First-principles data

ScMgPt4Ga2 [P4/mmm] was studied in DFT-r2SCAN, where its density of electronic states at ε_F equals 0.28 per eV per atom. Na4Mn3TaS8 [No. 166] was studied in DFT-r2SCAN, where its density of electronic states at ε_F equals 0.33 per eV per atom. Ba6InSn2 [No. 71] was studied in DFT-r2SCAN, where its density of electronic states at ε_F equals 0.56 per eV per atom. Within DFT-r2SCAN, Ag2AuGe [No. 216] is found to have a density of electronic states at ε_F of 0.19 per eV per atom. YPdAl4Ge2 [No. 166] was studied in DFT-r2SCAN, where its density of electronic states at ε_F equals 0.19 per eV per atom. Zr2TiZn6 [No. 191] was studied in DFT-r2SCAN, where its density of electronic states at ε_F equals 0.68 per eV per atom. LaTh3Bi4 [No. 65] was studied in r2SCAN+rVV10, where its density of electronic states at ε_F equals 0.66 per eV per atom. Within DFT-r2SCAN, ZrPd2Zn3 [No. 191] is found to have a density of electronic states at ε_F of 0.60 per eV per atom. Within DFT-r2SCAN, Ta7Nb [I4/mmm] is found to have a density of electronic states at ε_F of 1.26 per eV per atom. Sr2Ir2Sn [No. 15] was studied in DFT-r2SCAN, where its density of electronic states at ε_F equals 0.19 per eV per atom. Ba5Ga2As [No. 140] was studied in DFT-r2SCAN, where its density of electronic states at ε_F equals 0.45 per eV per atom. Within DFT-r2SCAN, YMg2Au2Ga2 [No. 166] is found to have a density of electronic states at ε_F of 0.51 per eV per atom. Within DFT-r2SCAN, Pd14ZnAs [No. 38] is found to have a density of electronic states at ε_F of 1.03 per eV per atom. VSe2 [No. 166] was studied in r2SCAN+rVV10, where its density of electronic states at ε_F equals 0.44 per eV per atom. Within r2SCAN+U, BiMn2OsO8 [No. 65] is found to have a density of electronic states at ε_F of 0.20 per eV per atom. NdPd2Si [No. 62] was studied in DFT-r2SCAN, where its density of electronic states at ε_F equals 0.41 per eV per atom. Within DFT-r2SCAN, Y3Pt2Zn3 [No. 189] is found to have a density of electronic states at ε_F of 0.61 per eV per atom. NiSnTe [No. 29] was studied in DFT-r2SCAN, where its density of electronic states at ε_F equals 0.21 per eV per atom. Within DFT-r2SCAN, La3Pt7Si4 [No. 12] is found to have a density of electronic states at ε_F of 0.32 per eV per atom. Within r2SCAN+rVV10, PdBi2 [No. 139] is found to have a density of electronic states at ε_F of 0.42 per eV per atom. ZrTaRu2Si2 [Pm] was studied in DFT-r2SCAN, where its density of electronic states at ε_F equals 0.45 per eV per atom. Within DFT-r2SCAN, Cu7Ag2Au2 [No. 2] is found to have a density of electronic states at ε_F of 0.28 per eV per atom. Within DFT-r2SCAN, Sc2MgPd2Zn2 [No. 12] is found to have a density of electronic states at ε_F of 0.56 per eV per atom. La3Ru [No. 62] was studied in DFT-r2SCAN, where its density of electronic states at ε_F equals 1.04 per eV per atom.